Computed values

Within r2SCAN, ZnRuBa2O6 in Fm-3m, no. 225 (remark: not the ground state) is found to have a longitudinal acoustic velocity (polycrystalline average) of 5.727 km/s, a v_t (polycrystal) of 3.009 km/s and a Debye temperature from elastic wave velocities of 424.7 K.
Within MACE-MPA-0 (machine-learned potential), PbBaGe2O6 in Fm-3m, no. 225 is found to have a longitudinal acoustic velocity (polycrystalline average) of 5.951 km/s, a v_t (polycrystal) of 3.385 km/s and a Debye temperature from elastic wave velocities of 485.1 K.
Ni7Cd in Fm-3m was studied in r2SCAN (remark: doubtful), where its longitudinal acoustic velocity (polycrystalline average) equals 5.635 km/s, its v_t (polycrystal) equals 2.974 km/s and its Debye temperature from elastic wave velocities equals 437.3 K.
Within SevenNet-0 (machine-learned potential), Heusler GaRu2Ti in Fm-3m, no. 225 is found to have a longitudinal acoustic velocity (polycrystalline average) of 5.436 km/s, a v_t (polycrystal) of 2.443 km/s and a Debye temperature from elastic wave velocities of 338.3 K.
Within PET-OMat-S+D3(BJ) (machine-learned potential), half-Heusler PbNiTi is found to have a longitudinal acoustic velocity (polycrystalline average) of 4.479 km/s, a v_t (polycrystal) of 2.377 km/s and a Debye temperature from elastic wave velocities of 303.4 K.
double perovskite InKCs2F6 was studied in PET-OMat-S (machine-learned potential), where its longitudinal acoustic velocity (polycrystalline average) equals 3.408 km/s, its v_t (polycrystal) equals 1.858 km/s and its Debye temperature from elastic wave velocities equals 223.6 K.
Cu4RhTi in F-43m, no. 216 was studied in SevenNet-l3i5 (machine-learned potential), where its longitudinal acoustic velocity (polycrystalline average) equals 5.615 km/s, its v_t (polycrystal) equals 2.658 km/s and its Debye temperature from elastic wave velocities equals 380.5 K.
SnTlCaNa in F-43m, no. 216 was studied in PET-OMat-S (machine-learned potential), where its longitudinal acoustic velocity (polycrystalline average) equals 3.000 km/s, its v_t (polycrystal) equals 1.741 km/s and its Debye temperature from elastic wave velocities equals 188.2 K.